amorphous In-Ga-O with In:Ga = 3:1, H atom (neighbours Ga at 1.60 Å (which has 4 O); nearest O at 2.34 and 2.55 Å) at interstitial H (charge -1; as H on metal; nearest metals Ga at 1.6 Å, Ga at 2.9 Å, In at 2.9 Å, In at 3.0 Å and Ga at 3.2 Å) by HSE06 on r²SCAN geometries (remark: such values missed their lab check, which had only other elements; a learned potential made the glass; usually not the lowest form at this charge) -> ²H quadrupole coupling constant C_Q 0.059 MHz, EFG asymmetry parameter η 0.07
amorphous indium gallium zinc oxide with an atomic ratio of In:Ga:Zn = 1:3:6, H atom (of a hydroxyl; nearest O at 0.985 and 1.96 Å; its O has Ga at 1.88 Å (which has 4 O), Zn at 2.03 Å (4 O)) at interstitial H (charge -1; as a hydroxyl; nearest metals Zn at 2.2 Å, Zn at 2.4 Å, Ga at 2.4 Å, Zn at 2.7 Å and Zn at 2.8 Å) by LAK on r²SCAN geometries (remark: such values missed their lab check, which had only other elements; a learned potential made the glass; metals trap two of the electrons, and in HSE06 such forms are almost never as stable as charge +1; includes a lasting rearrangement of the glass) -> ²H quadrupole coupling constant C_Q 0.233 MHz, EFG asymmetry parameter η 0.01
amorphous indium gallium zinc oxide with an atomic ratio of In:Ga:Zn = 1:2:1, H atom (neighbours In at 1.70 Å (which has 5 O); nearest O at 2.17 and 2.64 Å) at interstitial H (charge -1; as H on metal; nearest metals In at 1.7 Å, Ga at 2.5 Å, Ga at 3.1 Å, Ga at 3.1 Å and In at 3.2 Å) by DFT (r2SCAN) (remark: such values missed their lab check, which had only other elements; a learned potential made the glass; usually not the lowest form at this charge) -> ²H quadrupole coupling constant C_Q 0.066 MHz, EFG asymmetry parameter η 0.08
amorphous Ga-Zn-O with Ga:Zn = 2:1, H atom (neighbours Ga at 1.59 Å (which has 3 O), Zn at 1.92 Å (4 O); nearest O at 2.54 and 2.72 Å) at an O vacancy holding one H (charge +1; as H on metal; the missing O was bonded to 2 Ga and 1 Zn; nearest metals Ga at 1.7 Å, Zn at 2.0 Å, Ga at 2.5 Å, Zn at 2.9 Å and Ga at 3.1 Å) by DFT (r2SCAN) (remark: such values missed their lab check, which had only other elements; a learned potential made the glass; includes a lasting rearrangement of the glass) -> ²H quadrupole coupling constant C_Q 0.073 MHz, EFG asymmetry parameter η 0.26
amorphous Ga-Zn-O with Ga:Zn = 1:1, H atom (neighbours Zn at 1.64 Å (which has 3 O), Zn at 1.66 Å (3 O); nearest O at 2.47 and 2.57 Å) at an O vacancy with one H 4.0 Å away (charge -1; as H on metal; the missing O was bonded to 2 Ga and 2 Zn; the metals nearest to the vacant site are Ga at 1.3 Å, Zn at 1.8 Å, Zn at 2.1 Å, Zn at 3.2 Å and Zn at 3.4 Å) by HSE06 on r²SCAN geometries (remark: such values missed their lab check, which had only other elements; a learned potential made the glass; metals trap two of the electrons) -> ²H quadrupole coupling constant C_Q 0.075 MHz, EFG asymmetry parameter η 0.37
amorphous In-Zn oxide (In:Zn = 5:1), H atom (of a hydroxyl; nearest O at 1.048 and 1.36 Å; its O has Zn at 1.97 Å (which has 3 O), In at 2.13 Å (6 O), In at 2.36 Å (6 O)) at interstitial H (charge -1; as a hydroxyl; nearest metals Zn at 2.4 Å, In at 2.6 Å, In at 2.6 Å, In at 2.7 Å and In at 2.9 Å) by LAK on r²SCAN geometries (remark: such values missed their lab check, which had only other elements; a learned potential made the glass; metals trap two of the electrons, and in HSE06 such forms are almost never as stable as charge +1; includes a lasting rearrangement of the glass) -> ²H quadrupole coupling constant C_Q 0.096 MHz, EFG asymmetry parameter η 0.16
amorphous In-Ga-Zn oxide (In:Ga:Zn = 2:1:3), H atom (neighbours In at 1.89 Å (which has 4 O), In at 2.09 Å (5 O); nearest O at 2.65 and 2.69 Å) at an O vacancy holding two H (charge +2; as one H on metal and a hydroxyl; the missing O was bonded to 4 In; nearest metals In at 2.2 Å, In at 2.2 Å, In at 2.5 Å, Zn at 3.0 Å and In at 3.1 Å) by DFT (r2SCAN) (remark: such values missed their lab check, which had only other elements; a learned potential made the glass; includes a lasting rearrangement of the glass) -> ²H quadrupole coupling constant C_Q 0.051 MHz, EFG asymmetry parameter η 0.07
amorphous In-Ga-O with In:Ga = 1:1, H atom (of a hydroxyl; nearest O at 0.980 and 1.66 Å; its O has In at 2.09 Å (which has 6 O), In at 2.23 Å (5 O)) at interstitial H (charge -1; as a hydroxyl; nearest metals Ga at 2.4 Å, In at 2.5 Å, In at 2.6 Å, Ga at 2.6 Å and Ga at 2.8 Å) by LAK on r²SCAN geometries (remark: such values missed their lab check, which had only other elements; a learned potential made the glass; it may ionize in a larger cell; metals trap two of the electrons, and in HSE06 such forms are almost never as stable as charge +1; includes a lasting rearrangement of the glass) -> ²H quadrupole coupling constant C_Q 0.232 MHz, EFG asymmetry parameter η 0.04
amorphous Ga-Zn-O with Ga:Zn = 1:5, H atom (of a hydroxyl; nearest O at 1.012 and 1.54 Å; its O has Ga at 1.85 Å (which has 4 O), Zn at 1.93 Å (4 O)) at interstitial H (charge -1; as a hydroxyl; nearest metals Ga at 2.2 Å, Ga at 2.5 Å, Zn at 2.6 Å, Zn at 2.6 Å and Zn at 2.9 Å) by HSE06 on r²SCAN geometries (remark: such values missed their lab check, which had only other elements; a learned potential made the glass; it may ionize in a larger cell; metals trap two of the electrons, and in HSE06 such forms are almost never as stable as charge +1) -> ²H quadrupole coupling constant C_Q 0.167 MHz, EFG asymmetry parameter η 0.10